Simulation summary

a shorted capacitor of polar (Pca21) Hf0.5Zr0.5O2 (111) between Pt(111) electrodes, 6 cation planes thick, ordered alloy, fcc Pt strained to fit the film, abrupt single-domain model, polarization counted from cubic fluorite, with 1 O removed for each outermost cation at its top interface, polarized toward the top interface, at the interface that the polarization points away from | r2SCAN+rVV10 (remark: not checked against measurements; an electrode reconstructed; the film became polar in the plane at an interface) | areal number density of film O to electrode Pt contacts: 6.6 per nm² | shortest contact distance between film O and electrode Pt atoms: 2.02 Å | ⟨d⟩ of O(film)–Pt(electrode) contacts: 2.15 Å | areal number density of film Zr to electrode Pt contacts: 8.8 per nm² | shortest contact distance between film Zr and electrode Pt atoms: 3.00 Å | ⟨d⟩ of Zr(film)–Pt(electrode) contacts: 3.31 Å